We ran HSE06+D3 on a free-standing 2D crystal of rhombohedral CaPS3 [#148] (layer number N = 1) and found that its cleavage energy is 0.18 J/m².

We ran r2SCAN+D3(BJ) on a sheet of InGaSSe [Cm] (3 layers) and found that its cleavage energy is 0.38 J/m².

When a free-standing 2D crystal of monoclinic BaSbSe2F [#14] (layer number N = 1) is calculated with rVV10, the cleavage energy is 0.44 J/m².

When a free-standing 2D crystal of monoclinic Ta2ReS5Se [#8] (layer number N = 1) is calculated with rVV10, the cleavage energy is 0.47 J/m².

We ran rVV10 on a free-standing 2D crystal of monoclinic In2SSeTe [#8] (N = 2 layers) and found that its cleavage energy is 0.31 J/m².

We ran HSE06+D3 on a free-standing 2D crystal of monoclinic Hf2SnSe6 [#12] (layer number N = 1) and found that its cleavage energy is 0.23 J/m².

When a free-standing 2D crystal of monoclinic uranyl metaborate (UB2O6) [#5] (N = 3 layers) is calculated with r2SCAN+D3(BJ), the cleavage energy is 0.39 J/m².

We ran r2SCAN+D3(BJ) on a sheet of NbVS5 [P21/m] (1 layer) and found that its cleavage energy is 0.46 J/m².

We ran rVV10 on a free-standing 2D crystal of orthorhombic SnTeS4 [#31] (N = 4 layers) and found that its cleavage energy is 0.38 J/m².

We ran rVV10 on a free-standing 2D crystal of orthorhombic mercury(II) selenide (HgSe) [#62] (N = 3 layers) and found that its cleavage energy is 0.52 J/m².

When a free-standing 2D crystal of 2H-stannic sulfide (N = 2 layers) is calculated with PET-OMat-S+D3(BJ) (machine-learned potential), the cleavage energy is 0.32 J/m².

We ran MACE-MPA-0+D3(BJ) (machine-learned potential) on a free-standing 2D crystal of orthorhombic BiSF [#62] (N = 2 layers) and found that its cleavage energy is 0.86 J/m².

We ran r2SCAN+D3(BJ) on a free-standing 2D crystal of monoclinic ordered MoS0.6Se1.4 [#8] (N = 2 layers) and found that its cleavage energy is 0.47 J/m².

We ran r2SCAN+D3(BJ) on a free-standing 2D crystal of monoclinic TaMo3ReS10 [#8] (N = 2 layers) and found that its cleavage energy is 0.47 J/m².

We ran SevenNet-l3i5+D3(BJ) (machine-learned potential) on a free-standing 2D crystal of monoclinic V2CdBr6 [#12] (layer number N = 1) (remark: not the ground state) and found that its cleavage energy is 0.23 J/m².

We ran PET-OMat-S+D3(BJ) (machine-learned potential) on a free-standing 2D crystal of triclinic PtTeSe4 [#2] (N = 3 layers) and found that its cleavage energy is 0.48 J/m².

We ran PET-MAD-S 1.6+D3(BJ) (machine-learned potential) on a free-standing 2D crystal of rhombohedral dithallium oxide (Tl2O) [#166] (N = 2 layers) and found that its cleavage energy is 0.35 J/m².

We ran r2SCAN+D3(BJ)-ATM on a free-standing 2D crystal of tetragonal OsO2Cl2 [#139] (N = 3 layers) (remark: doubtful) and found that its cleavage energy is 0.30 J/m².

We ran rVV10 on a free-standing 2D crystal of triclinic NiV2F12 [#2] (layer number N = 1) and found that its cleavage energy is 0.24 J/m².

When a free-standing 2D crystal of rhombohedral ordered Zr0.25Ti0.75Te2 [#166] (N = 2 layers) is calculated with DFT-LDA, the cleavage energy is 0.22 J/m².

When a free-standing 2D crystal of rhombohedral HfZr2S3Se3 [#146] (N = 2 layers) is calculated with rVV10, the cleavage energy is 0.40 J/m².

When a free-standing 2D crystal of monoclinic Sn2Ge2S3Se5 [#6] (N = 3 layers) is calculated with HSE06+D3, the cleavage energy is 0.23 J/m².

We ran HSE06+D3 on a free-standing 2D crystal of monoclinic Hf2PtSe4Te2 [#8] (N = 2 layers) and found that its cleavage energy is 0.29 J/m².

We ran DFT-LDA on a free-standing 2D crystal of 12H polytype of cadmium diiodide [#164] (N = 2 layers) and found that its cleavage energy is 0.20 J/m².

When a free-standing 2D crystal of trigonal diarsenic triselenide (As2Se3) [#164] (layer number N = 1) is calculated with DFT-LDA, the cleavage energy is 0.22 J/m².

When a sheet of ZrBrCl [P21/m] (1 layer) is calculated with rVV10, the cleavage energy is 0.31 J/m².

We ran rVV10 on a free-standing 2D crystal of monoclinic Ge2PtS2Te2 [#12] (N = 3 layers) and found that its cleavage energy is 0.46 J/m².

We ran rVV10 on a free-standing 2D crystal of orthorhombic ScInTe3 [#36] (layer number N = 1) and found that its cleavage energy is 0.35 J/m².

We ran rVV10 on a free-standing 2D crystal of monoclinic InGa5TeSe5 [#8] (N = 2 layers) and found that its cleavage energy is 0.33 J/m².

We ran r2SCAN+D3(BJ) on a free-standing 2D crystal of orthorhombic YFBr2 [#71] (N = 4 layers) and found that its cleavage energy is 0.18 J/m².

We ran r2SCAN+rVV10 on a free-standing 2D crystal of monoclinic TlHCl2 [#11] (layer number N = 1) and found that its cleavage energy is 0.14 J/m².

We ran rVV10 on a free-standing 2D crystal of tetragonal ruthenium monosulfide (RuS) [#129] (layer number N = 1) and found that its cleavage energy is 0.49 J/m².